First-principles data

With DFT-LDA, we obtain for HfSc2Ru3 [P4/mmm] a DOS within ~0.2 eV of E_F of 0.647 states/eV per atom. Calculations on tetragonal vanadium sulfide V₃S₂ [I4/mmm, #139] (at 3 GPa) with r²SCAN+rVV10 yield a DOS within ~0.2 eV of E_F of 0.653 states/eV per atom. With HSE06 hybrid DFT, we obtain for tetragonal C₂CrMoVW [P4mm, #99] (fixed NbMoVCrC₂ cell) a DOS within ~0.2 eV of E_F of 0.388 states/eV per atom. With HSE06 hybrid DFT, we obtain for Ir2RhNi [I-4m2] a DOS within ~0.2 eV of E_F of 0.775 states/eV per atom and an average Fermi velocity of 5.139 10⁵ m/s. Calculations on trigonal zinc zirconium nitride Zn₂ZrN₂ [P3̄m1, #164] (fixed Mg₂ZrN₂ cell) with HISS yield a DOS within ~0.2 eV of E_F of 0.079 states/eV per atom. Calculations on rhombohedral CGeY₂ [R3̄m, #166] (fixed Y₂SnC cell) with DFT (PBEsol) yield a DOS within ~0.2 eV of E_F of 0.326 states/eV per atom and an average Fermi velocity of 5.507 10⁵ m/s. With DFT-LDA, we obtain for TiSi [P4/mmm] (on the lattice of TiAl) a DOS within ~0.2 eV of E_F of 0.540 states/eV per atom. Calculations on ZrAuLi2 [Pmm2] with optB88-vdW yield a DOS within ~0.2 eV of E_F of 0.627 states/eV per atom and an average Fermi velocity of 3.606 10⁵ m/s. With DFT (PBEsol), we obtain for AgRuGa [Pmmm] a DOS within ~0.2 eV of E_F of 0.555 states/eV per atom, an arithmetic mean of the Voigt and Reuss shear moduli of 49.18 GPa, a Young's modulus (Voigt–Reuss–Hill average) of 131.1 GPa, a Drude ħω_p (rms average over x, y and z) of 5.654 eV, a directionally averaged resistivity–mean free path product of 10.96 10⁻¹⁶ Ω m² and a ν_H of 0.333. Calculations on tetragonal Al₂Cu₂IrNiTi₂ [P4̄m2, #115] with r2SCAN meta-GGA yield a DOS within ~0.2 eV of E_F of 0.610 states/eV per atom. With PBEsol+D3(BJ), we obtain for In3AuSb4 [I-42m] a DOS within ~0.2 eV of E_F of 0.514 states/eV per atom. With optB86b-vdW, we obtain for orthorhombic Ag₂PdSn intermetallic [Amm2, #38] a DOS within ~0.2 eV of E_F of 0.385 states/eV per atom and an average Fermi velocity of 7.995 10⁵ m/s.